First-principles data

Calculations on Sn₃TiS₄Se₄ [Pm] with r2SCAN+D3(BJ) yield an a of 6.416 Å, a b lattice parameter of 3.677 Å and a lattice constant c of 12.08 Å. Calculations on a two-dimensional crystal of W₂S₃Te [C2/m] (1 layer) with r2SCAN-L yield a directionally averaged hole effective mass (harmonic mean) of 2.785 mₑ. Calculations on a Sb_Ti center in Al₂Ti [I4₁/amd] (1 in 8) with DFT (r2SCAN) yield an a of 3.978 Å, a lattice constant c of 24.58 Å, an average distance from the impurity site to the 12 nearest atoms of 2.904 Å and a volume change per atom of 3.190 %. With DFT (r2SCAN), we obtain for a Be_Si center in TaSi₂ [P3₂12] (1 in 18) a DOS near E_F (about ±0.4 eV) of 0.261 states/eV per atom. With DFT-LDA, we obtain for a (100)-oriented TiRb₂Cl₄Br₂ surface [I4/mmm] (10.7 Å film) a conduction band minimum below the vacuum level of 4.92 eV. With PBEsol+SOC, we obtain for UNCl [P4/nmm] a maximum local spin moment of 1.464 Bohr magnetons and a maximum absolute m_orb over all atomic sites of 1.572 Bohr magnetons. Calculations on a (110)-oriented half-Heusler BiNiSc surface [F4̄3m] (4.4 Å film) with hybrid DFT (HSE06) yield a calculated minimum vertical band gap of 0.795 eV. With DFT (PBEsol), we obtain for a v_Al⁰ center in AlInAsSb [P3m1] (36-atom cell) a calculated energy separation between the highest filled and lowest empty states of 0.000 eV. With r2SCAN+rVV10, we obtain for an Oᵢ⁰ center in Ni₃RhLa₂Si₄ [P4̄m2] (30-atom cell, from the pure elements) an energy of formation of -3.23 eV. Calculations on a Bi_Sn center (site 2 of 4) in SnGe₂ [Pmm2] (1 in 8) with r2SCAN+SOC yield a DOS near E_F (about ±0.4 eV) of 0.197 states/eV per atom. With DFT-LDA, we obtain for an Au_Sn center in D019 SnMn₃ (1 in 6) a DOS near E_F (about ±0.4 eV) of 1.235 states/eV per atom, a spin polarization around the Fermi energy of -32.37 %, a net spin magnetisation per cell of 57.48 Bohr magnetons and a maximum local spin moment of 3.145 Bohr magnetons. Calculations on CdPb₂S₃ [Immm] with SevenNet-l3i5 (machine-learned potential) yield a bulk modulus B of 60 GPa. With r2SCAN+rVV10, we obtain for Re substituting for Sn in Sr2SnO4 [P42/ncm] (1 in 4) a substitution energy E_sub of 1.33 eV. Calculations on HgTl₂SiSe₄ [I4̄2m] with r2SCAN+SOC yield a calculated widest band gap in the vicinity of the Fermi level of 0.995 eV and a calculated energy separation between the highest filled and lowest empty states of 0.995 eV. Calculations on a v_Pb⁰ center (site 2 of 2) in Pb₂Cd₂RbCs₃ [Pm] (32-atom cell, from the pure elements) with r2SCAN+rVV10 (remark: doubtful) yield an energy of formation of 1.91 eV. Calculations on a (111)-oriented Ru₃V surface [Pm3̄m] (8.7 Å film) with DFT (r2SCAN) yield an average nearest-neighbor distance of 2.499 Å, a separation of the film's two opposite outermost atomic planes of 6.440 Å and a shortest nearest-neighbor distance of 2.465 Å. Calculations on an Ir_Co center in Ni₂CoFeB₂ [Cm] (1 in 6) with DFT (r2SCAN) yield an a of 7.008 Å, a b lattice parameter of 4.217 Å, a lattice constant c of 5.028 Å, an average distance from the impurity site to the 15 nearest atoms of 2.526 Å and a volume change per atom of 1.864 %. With DFT (r2SCAN), we obtain for Fe₂La₂CSi₂ [C2/m] a DOS near E_F (about ±0.4 eV) of 0.488 states/eV per atom, a Voigt–Reuss–Hill shear modulus of 57.35 GPa, an isotropic Young's modulus in the Voigt–Reuss–Hill (VRH) scheme of 144.5 GPa, a Voigt-Reuss-Hill Poisson ratio ν_VRH of 0.260, a longitudinal wave velocity of the polycrystalline aggregate of 5.380 km/s and a S-wave velocity of the polycrystalline material of 3.063 km/s. With MACE-MPA-0+D3(BJ) (machine-learned potential), we obtain for SnZrS₄ [P2₁/m] a minimum optical phonon frequency ω_min at the Γ point (imaginary modes negative) of 45.83 cm⁻¹. Calculations on the (100) surface of PtNi3 [I4/mmm] (9.0 Å film) with r2SCAN+rVV10 yield a WF of 5.15 eV. Calculations on a two-dimensional crystal of BiScTe₃ [R3m] (1 layer) with rVV10 yield an enthalpy of formation of -0.59 eV per atom. With PET-OMat-S (machine-learned potential), we obtain for InPtY₂ [P4/mmm] a Voigt–Reuss–Hill shear modulus of 43.86 GPa, an isotropic Young's modulus in the Voigt–Reuss–Hill (VRH) scheme of 111.0 GPa, an elastic stiffness c11 of 150.0 GPa, an elastic stiffness c12 of 70.99 GPa, an elastic stiffness c13 of 30.25 GPa and an elastic stiffness c33 of 149.8 GPa. With DFT (PBEsol), we obtain for AlCuSTe [Cc] an average volume per atom of 22.1 Å³ per atom. With DFT (PBEsol), we obtain for a v_In⁰ center in InCuSc [P6₃/mmc] (36-atom cell) a DOS near E_F (about ±0.4 eV) of 0.691 states/eV per atom. With HSEsol, we obtain for a slab cut parallel to the (001) plane of NaSbS₂ (about 11 Å thick, with Tl for the outermost Na) a conduction band minimum below the vacuum level of 3.81 eV. Calculations on a Pb_Zn center in chalcopyrite SnZnSb₂ (1 in 10) with r2SCAN+rVV10 (remark: doubtful) yield a net spin magnetisation per cell of 0.500 Bohr magnetons and a maximum local spin moment of 0.047 Bohr magnetons. With hybrid DFT (HSE06), we obtain for a neutral La vacancy in CaLa2CoBi [P4/mmm] (30-atom cell) a DOS near E_F (about ±0.4 eV) of 0.462 states/eV per atom. Calculations on an Al_Ga center (10-fold site) in Ga₃Sr₂ [Fdd2] (1 in 18) with DFT (r2SCAN) yield an a of 10.48 Å, a b lattice parameter of 15.84 Å, a lattice constant c of 6.337 Å, an average distance from the impurity site to the 10 nearest atoms of 3.142 Å and a volume change per atom of 0.326 %. With hybrid DFT (HSE06), we obtain for a (110)-oriented CrMoV₂ surface [P4/mmm] (8.4 Å film) a calculated VBM–CBM gap of 0.00 eV. With hybrid DFT (HSE06), we obtain for a Mo_Cu center in orthorhombic CuSrO₂ (1 in 8) (remark: doubtful: the run may have ended in a false, metastable or unconverged electronic or spin state) a spin polarization around the Fermi energy of -2.59 % and a net spin magnetisation per cell of 0.503 Bohr magnetons. Calculations on a neutral Sb vacancy (site 3 of 4) in In3Al2AsSb4 [Imm2] (30-atom cell, from the pure elements) with DFT (r2SCAN) yield an energy of formation of 3.92 eV. With r2SCAN+rVV10, we obtain for a Pb_V center in VN [I4₁md] (1 in 18) a net spin magnetisation per cell of 0.951 Bohr magnetons and a maximum local spin moment of 0.408 Bohr magnetons.